* cubic TiF [#225], under 10 GPa pressure: DFT-LDA DOS within ~0.2 eV of E_F 1.004 states/eV per atom, average v_F 4.384 10⁵ m/s
* trigonal PbGe2SnTe5 [#156], under 0.5 GPa pressure: vdW-DF (remark: doubtful) DOS within ~0.2 eV of E_F 0.445 states/eV per atom
* alpha-NiS, -1% isotropic strain within the (0001) plane: RPBE DOS within ~0.2 eV of E_F 0.683 states/eV per atom, average v_F 3.332 10⁵ m/s, strain energy E_s 1.818 meV/atom, average in-plane normal stress (+ tensile, − compressive) -1.927 GPa
* monoclinic CrPtSe4 [#10]: r2SCAN meta-GGA DOS within ~0.2 eV of E_F 0.387 states/eV per atom, degree of spin polarisation around E_F 18.52 %, highest spin moment of any atom 2.988 μ_B
* trigonal TaWS3Se [#156], +2% isotropic strain within the (0001) plane: DFT-LDA DOS within ~0.2 eV of E_F 0.429 states/eV per atom
* trigonal PdAu3Sn [#156]: PW91 DOS within ~0.2 eV of E_F 0.420 states/eV per atom
* MoSi2-type Au2Al, -3% uniaxial strain parallel to [001]: revPBE DOS within ~0.2 eV of E_F 0.257 states/eV per atom, average v_F 11.14 10⁵ m/s
* 1T-TaSe2 [P-3m1], +1% biaxial strain in the (0001) plane: DFT-LDA DOS within ~0.2 eV of E_F 0.496 states/eV per atom, average v_F 5.570 10⁵ m/s, strain energy E_s 2.084 meV/atom, average in-plane normal stress (+ tensile, − compressive) 1.703 GPa
* orthorhombic FePtPdNi [#47], under 16 GPa pressure: r2SCAN meta-GGA DOS within ~0.2 eV of E_F 0.609 states/eV per atom, average v_F 3.940 10⁵ m/s, degree of spin polarisation around E_F -55.99 %, highest spin moment of any atom 3.379 μ_B
* orthorhombic AuSn8Sb [#21], +0.75% isotropic strain within the (010) plane: DFT (PBEsol) DOS within ~0.2 eV of E_F 0.481 states/eV per atom
* R8 Ge: r2SCAN meta-GGA (remark: doubtful) DOS within ~0.2 eV of E_F 0.073 states/eV per atom
* Zr2N [P42/mnm], on the lattice of Ti2N: DFT (PBEsol) DOS within ~0.2 eV of E_F 0.505 states/eV per atom